Calculated properties

crystal & system & theory & remark & ΔE_B(In 3d) with respect to the pristine-film In average [eV] \\
\hline
amorphous In-Ga oxide (In:Ga = 2:1) & In atom (with a share of the trapped electrons; neighbours O at 2.09, 2.23, 2.31 and 2.49 Å; nearest metal Ga at 3.34 Å; 3.39 Å from the defect) at interstitial H (charge -1; as a hydroxyl; nearest metals Ga at 2.6 Å, In at 2.7 Å, In at 2.7 Å, In at 2.8 Å and Ga at 3.0 Å) & HSE06 ΔSCF on r2SCAN geometries & not checked against measurements; a learned potential made the glass; it may ionize in a larger cell; metals trap two of the electrons, and in HSE06 such forms are almost never as stable as charge +1; without the cell's charged background, about 0.2 eV higher per unit of positive charge & -1.29 \\
amorphous indium-gallium oxide (1:1 In:Ga) & In atom (with a share of the trapped electrons; neighbours O at 2.09, 2.17, 2.18 and 2.25 Å; nearest metal In at 3.02 Å; 2.69 Å from the defect) at interstitial H (charge -1; as a hydroxyl; nearest metals Ga at 2.3 Å, In at 2.6 Å, In at 2.7 Å, Ga at 2.7 Å and Ga at 2.7 Å) & LAK ΔSCF on r2SCAN geometries & not checked against measurements; a learned potential made the glass; metals trap two of the electrons, and in HSE06 such forms are almost never as stable as charge +1; includes a lasting rearrangement of the glass; without the cell's charged background, about 0.2 eV higher per unit of positive charge & -0.69 \\
amorphous indium-gallium oxide (3:1 In:Ga) & In atom (with a share of the trapped electrons; neighbours O at 2.10, 2.25, 2.26 and 2.44 Å; nearest metal In at 3.04 Å; 1.68 Å from the defect) at an O vacancy (charge 0; the missing O was bonded to 4 In; nearest metals In at 1.7 Å, In at 2.3 Å, In at 2.6 Å, In at 2.7 Å and Ga at 2.9 Å) & LAK ΔSCF on r2SCAN geometries & not checked against measurements; a learned potential made the glass; it may ionize in a larger cell & -0.62 \\
amorphous indium-zinc oxide (2:1 In:Zn) & In atom (with a share of the trapped electrons; neighbours O at 2.19, 2.20, 2.21 and 2.21 Å; nearest metal Zn at 2.62 Å; 3.95 Å from the defect) at interstitial H (charge -1; as a hydroxyl; nearest metals Zn at 2.5 Å, In at 2.6 Å, In at 2.6 Å, Zn at 2.7 Å and In at 2.9 Å) & HSE06 ΔSCF on r2SCAN geometries & not checked against measurements; a learned potential made the glass; it may ionize in a larger cell; metals trap two of the electrons, and in HSE06 such forms are almost never as stable as charge +1; includes a lasting rearrangement of the glass; without the cell's charged background, about 0.2 eV higher per unit of positive charge & -0.57 \\
non-crystalline In–Ga–Zn oxide with [In]:[Ga]:[Zn] = 3:2:1 & In atom (with a share of the trapped electrons; neighbours O at 2.11, 2.17, 2.20 and 2.31 Å; nearest metal Ga at 2.64 Å; 1.86 Å from the defect) at an O vacancy with one H 2.9 Å away (charge -1; as H on metal; the missing O was bonded to 1 In, 1 Ga and 2 Zn; the metals nearest to the vacant site are Ga at 1.7 Å, In at 1.9 Å, Zn at 2.2 Å, Zn at 2.3 Å and In at 3.6 Å) & LAK ΔSCF on r2SCAN geometries & not checked against measurements; a learned potential made the glass; it may ionize in a larger cell; metals trap two of the electrons, and in HSE06 such forms are almost never as stable as charge +1; without the cell's charged background, about 0.2 eV higher per unit of positive charge & -0.02 \\